DFT results

compound, symmetry, theory, remark, result
BiGa₅In₅, #187, r²SCAN, -, resistivity times mean free path along worst axis 19.4 ×10⁻¹⁶ Ω m²
C₁₂H₁₀Br₃N₃O₂, #2, HSE06, -, calculated band gap 1.95 eV
MgSr₂BaSe₄, #63, r²SCAN+rVV10 shifted to the HSE06 gap, -, onset of direct absorption at 1 per μm 3.22 eV; calculated onset above band gap 0.42 eV; onset of direct absorption at 10 per μm 4.20 eV; direct absorption at 589 nm 0.00 per μm; efficiency of an ideal solar cell 0.5 μm thick by direct absorption 2.7 %
Mn₂CrSbN, #123, r²SCAN, -, unscreened plasma energy of free electrons 3.20 eV; least unscreened plasma energy over polarisations 1.22 eV; lowest plasmon 14.87 eV; sunlight absorbed by an opaque piece 48 %; daylight through a 10 nm film 22 %; width of hyperbolic range 0.00 eV
Al₂PtPd₅, #55, r²SCAN, -, permittivity at 633 nm (ε1) 0.05; permittivity at 633 nm (ε2) 32
Zn₃PdCa, #63, r²SCAN, -, colour CIELAB (L*) 87; colour CIELAB (a*) -1; colour CIELAB (b*) 11; colour CIELAB (C*) 11
Co₃Mg₂Sb, #166, r²SCAN, -, states at Fermi level with spin-orbit coupling 0.43 per eV per atom
AuRbH₃, #139, r²SCAN, -, nearest neighbours (Au–H) 1.65 Å; nearest neighbours (Rb–H) 3.09 Å
CrFe3, Immm, r²SCAN, -, calculated band gap 0.00 eV
C14H8O4, P21/c, r²SCAN+rVV10, -, distance to the next valence band 0.00 eV
Zn₂Mg₂CsP₃, #47, r²SCAN, -, bulk modulus 38 GPa
Bi₄Cs₆O₉, #2, r²SCAN shifted to the HSE06 gap, -, refractive index at 589 nm (at 41° from a) 1.96; refractive index at 589 nm (at 47° from c) 1.99; refractive index at 589 nm (at 30° from b) 2.03
C₁₃H₁₃Br₃O₃, #2, r²SCAN+rVV10, -, distance to the next valence band 0.01 eV
FeScB₄, #55, r²SCAN, -, resistivity times mean free path along worst axis 26.7 ×10⁻¹⁶ Ω m²
Cu₄ScP₂, #166, r²SCAN, -, unscreened plasma energy of free electrons 4.07 eV; least unscreened plasma energy over polarisations 3.79 eV; lowest plasmon 0.91 eV; interband onset 0.97 eV; width of clear window above plasmon 0.06 eV; sunlight absorbed by an opaque piece 49 %
La₃CsCBr₆, #12, r²SCAN+rVV10, -, mean Bader basin volume (Cs) 40.8 Å³; mean Bader basin volume (La) 22.8 Å³; mean Bader basin volume (C) 15.5 Å³; mean Bader basin volume (Br) 39.3 Å³
SnY₃B, #221, r²SCAN, "metallic, and in good metals electrons carry most of the heat", bulk over shear modulus 1.23; longitudinal sound speed 5.26 km/s; transverse sound speed 3.29 km/s; mean sound speed 3.62 km/s; Debye temperature 367 K; minimum lattice thermal conductivity 0.76 W/(m K)
Co₂VYSb₂, #31, r²SCAN, -, mean Bader basin volume (Y) 15.1 Å³; mean Bader basin volume (V) 11.6 Å³; mean Bader basin volume (Co) 15.8 Å³; mean Bader basin volume (Sb) 26.2 Å³
NbCr₃Cu₂S₈, #17, r²SCAN, -, elastic constant (C44) 43.4 GPa; elastic constant (C55) 35.7 GPa; elastic constant (C66) 44.4 GPa
La3Cu2Ag, P4/mmm, r²SCAN, -, interband ε2 (0.5 eV) 44; interband ε2 (0.75 eV) 27; interband ε2 (1 eV) 20; interband ε2 (1.25 eV) 17; interband ε2 (1.5 eV) 16; interband ε2 (2 eV) 12
SnGa₂Au₆, #12, r²SCAN, -, mean Bader charge (Au) -0.40 e; mean Bader charge (Ga) 0.76 e; mean Bader charge (Sn) 0.86 e
PbCa₃, #221, r²SCAN, -, nearest neighbours (Ca–Ca) 3.56 Å; nearest neighbours (Ca–Pb) 3.56 Å
AgPtF6, P-1, r²SCAN, -, mean Bader charge (Ag) 1.28 e; mean Bader charge (Pt) 2.10 e; mean Bader charge (F) -0.56 e
CaLiCs₂I₅, #36, r²SCAN+rVV10, -, formation energy -1.72 eV/atom